Simulation summary

* F6 Fr3 La1 [I4/m, No. 87]: PBEsol (remark: without LO-TO splitting) highest optical phonon frequency at Γ 432 cm^-1
* Li1 Mg2 Se4 Tl1 [Cm, No. 8]: PBEsol theoretical bandgap energy 0.53 eV
* Li2 O4 Rb2 Th1 [C2/m, No. 12]: r2SCAN (remark: without LO-TO splitting) highest optical phonon frequency at Γ 569 cm^-1
* Cu1 Ni1 O2 [C2/m, No. 12], -0.5% biaxial strain parallel to (001): N12 electronic density of states near the Fermi level (within about 0.2 eV) 0.326 states/eV per atom, average Fermi velocity 2.444 10⁵ m/s, near-EF spin polarization 89.75 %, largest single-site spin moment (m_max) 1.038 μ_B, E_strained − E_unstrained -0.297 meV atom⁻¹, direction-averaged in-plane stress σip (positive for tension) -1.332 GPa
* Bi1 Ge2 Nb1 O6 [R3, No. 146]: r2SCAN+rVV10 ρ_calc 5.712 g/cm³, mean NN distance 1.994 Å, cell parameter a 5.396 Å, lattice parameter c 18.78 Å, average of the 3 shortest interatomic distances from the Ge site 1.957 Å
* ScZn2Sb [I4/mmm]: r2SCAN+SOC atomic volume 19.4 A^3/atom
* Al2 Co3 Zn1 [P4/mmm, No. 123]: PBEsol ΔEf -0.43 eV per atom
* Fe3 Ga1 Si2 [P6/mmm, No. 191]: PBEsol atomic volume 13.1 A^3/atom